Computed values

| formula | method | remark | result |
|---|---|---|---|
| amorphous SiMgOxNy (Si:Mg = 95:5, O:N = 87:13) | r2SCAN+rVV10 | a learned potential made the glass; the cells have voids | specific heat capacity in the harmonic approximation at 100 K 0.245 kJ/(kg K); specific heat capacity in the harmonic approximation at 150 K 0.397 kJ/(kg K); specific heat capacity in the harmonic approximation at 200 K 0.527 kJ/(kg K); specific heat capacity in the harmonic approximation at 250 K 0.638 kJ/(kg K); specific heat capacity in the harmonic approximation at 300 K 0.732 kJ/(kg K); specific heat capacity in the harmonic approximation at 400 K 0.875 kJ/(kg K) |
| amorphous Ti0.38Zr0.33Nb0.29O2.145 | r2SCAN+rVV10 | a learned potential made the glass | specific heat capacity in the harmonic approximation at 500 K 0.631 kJ/(kg K); specific heat capacity in the harmonic approximation at 600 K 0.654 kJ/(kg K) |
| amorphous La0.49Al0.23Zr0.16Sc0.12O1.58 | r2SCAN+rVV10 | a learned potential made the glass | specific heat capacity in the harmonic approximation at 100 K 0.184 kJ/(kg K); specific heat capacity in the harmonic approximation at 150 K 0.273 kJ/(kg K); specific heat capacity in the harmonic approximation at 200 K 0.339 kJ/(kg K); specific heat capacity in the harmonic approximation at 250 K 0.386 kJ/(kg K); specific heat capacity in the harmonic approximation at 300 K 0.420 kJ/(kg K); specific heat capacity in the harmonic approximation at 400 K 0.463 kJ/(kg K) |
| amorphous Sn0.74In0.19Si0.07O1.905 | r2SCAN+rVV10 | a learned potential made the glass | specific heat capacity in the harmonic approximation at 500 K 0.453 kJ/(kg K); specific heat capacity in the harmonic approximation at 600 K 0.469 kJ/(kg K) |
| amorphous Ge0.26As0.3Te0.44 | r2SCAN+rVV10 | a learned potential made the glass | specific heat capacity in the harmonic approximation at 100 K 0.191 kJ/(kg K); specific heat capacity in the harmonic approximation at 150 K 0.221 kJ/(kg K); specific heat capacity in the harmonic approximation at 200 K 0.235 kJ/(kg K); specific heat capacity in the harmonic approximation at 250 K 0.242 kJ/(kg K); specific heat capacity in the harmonic approximation at 300 K 0.246 kJ/(kg K); specific heat capacity in the harmonic approximation at 400 K 0.250 kJ/(kg K) |
| amorphous Ca0.64Ti0.26La0.1 | r2SCAN | a learned potential made the glass; the alloy has partly unmixed | specific heat capacity in the harmonic approximation at 500 K 0.473 kJ/(kg K); specific heat capacity in the harmonic approximation at 600 K 0.475 kJ/(kg K) |
| amorphous Sn69Zn25Ga6 oxide | r2SCAN+rVV10 | a learned potential made the glass | specific heat capacity in the harmonic approximation at 500 K 0.467 kJ/(kg K); specific heat capacity in the harmonic approximation at 600 K 0.482 kJ/(kg K) |
| amorphous Ta0.58Si0.25Hf0.17O2.29 | r2SCAN+rVV10 | a learned potential made the glass | specific heat capacity in the harmonic approximation at 100 K 0.138 kJ/(kg K); specific heat capacity in the harmonic approximation at 150 K 0.203 kJ/(kg K); specific heat capacity in the harmonic approximation at 200 K 0.253 kJ/(kg K); specific heat capacity in the harmonic approximation at 250 K 0.293 kJ/(kg K); specific heat capacity in the harmonic approximation at 300 K 0.324 kJ/(kg K); specific heat capacity in the harmonic approximation at 400 K 0.367 kJ/(kg K) |
| amorphous Ni64Ir18P18 | r2SCAN | a learned potential made the glass | specific heat capacity in the harmonic approximation at 100 K 0.177 kJ/(kg K); specific heat capacity in the harmonic approximation at 150 K 0.234 kJ/(kg K); specific heat capacity in the harmonic approximation at 200 K 0.264 kJ/(kg K); specific heat capacity in the harmonic approximation at 250 K 0.282 kJ/(kg K); specific heat capacity in the harmonic approximation at 300 K 0.293 kJ/(kg K); specific heat capacity in the harmonic approximation at 400 K 0.304 kJ/(kg K) |
| amorphous Zr0.4Cu0.35Al0.15Ni0.1 | r2SCAN | a learned potential made the glass | specific heat capacity in the harmonic approximation at 100 K 0.233 kJ/(kg K); specific heat capacity in the harmonic approximation at 150 K 0.290 kJ/(kg K); specific heat capacity in the harmonic approximation at 200 K 0.318 kJ/(kg K); specific heat capacity in the harmonic approximation at 250 K 0.333 kJ/(kg K); specific heat capacity in the harmonic approximation at 300 K 0.342 kJ/(kg K); specific heat capacity in the harmonic approximation at 400 K 0.351 kJ/(kg K) |
| amorphous Zr0.36Al0.26Nb0.23Y0.15O1.91 | r2SCAN+rVV10 | a learned potential made the glass | specific heat capacity in the harmonic approximation at 100 K 0.188 kJ/(kg K); specific heat capacity in the harmonic approximation at 150 K 0.299 kJ/(kg K); specific heat capacity in the harmonic approximation at 200 K 0.388 kJ/(kg K); specific heat capacity in the harmonic approximation at 250 K 0.455 kJ/(kg K); specific heat capacity in the harmonic approximation at 300 K 0.505 kJ/(kg K); specific heat capacity in the harmonic approximation at 400 K 0.570 kJ/(kg K) |
| amorphous Fe0.46Co0.38B0.16 | r2SCAN | a learned potential made the glass | specific heat capacity in the harmonic approximation at 100 K 0.229 kJ/(kg K); specific heat capacity in the harmonic approximation at 150 K 0.323 kJ/(kg K); specific heat capacity in the harmonic approximation at 200 K 0.379 kJ/(kg K); specific heat capacity in the harmonic approximation at 250 K 0.413 kJ/(kg K); specific heat capacity in the harmonic approximation at 300 K 0.435 kJ/(kg K); specific heat capacity in the harmonic approximation at 400 K 0.460 kJ/(kg K) |